{"formula": "interstitial H near the a-HfO₂/a-InGa₃Zn₂O₈ interface", "case": "4.9 Å into the amorphous InGa3Zn2O8 from interface 1, bonded to 1 O at charge +1, bonded to 1 Ga + 1 Zn at charge -1", "xc": "HSE06", "remark": "one site in one model; a charge may be bound only by the small cell", "spin-only total magnetic moment of the supercell, charge state 0 [Bohr magnetons]": 1, "length of the shortest bond formed by the H atom, with Zn, charge state 0 [angstrom]": 1.721, "Q(H) from IAO analysis, charge state 0 [e]": -0.10, "maximum on-site spin moment from Hirshfeld partitioning, on H, charge state 0 [Bohr magnetons]": 0.28}
{"formula": "diamond cubic silicon", "case": "sulfur–vacancy pair, charge -1, spin 1/2, about Cs symmetry, nucleus: Si with 4 Si at 2.36 to 2.40 Å, 4.14 Å from the atom with the most spin, mean of 2 alike", "xc": "PBEsol on HSE06 geometries", "remark": "not a gapped ground state in this method; sensitive to the k-mesh", "Voronoi atomic spin population ρ [electrons]": 0.015}
{"formula": "Σ17 (223) boundary between NaCl-type MgO grains tilted symmetrically about [11̄0]", "xc": "r2SCAN", "shortest Mg–Mg interatomic distance [angstrom]": 2.60, "minimum Mg-O distance [angstrom]": 1.96, "shortest O–O interatomic distance [angstrom]": 2.61}
{"formula": "NH adsorbate on the (0001) surface of α-quartz SiO₂ with a geminal silanol coverage of 9.7 per nm²", "case": "coverage 0.70 per nm², reacted: NOH2 (with OH from the surface, on Si)", "xc": "RPBE-D3//r2SCAN+rVV10", "remark": "the same calculation in r2SCAN+rVV10 missed its lab check; other products may be lower", "adsorption energy with surface reaction, referenced to the gas-phase molecule (exothermic negative) [eV]": -1.29}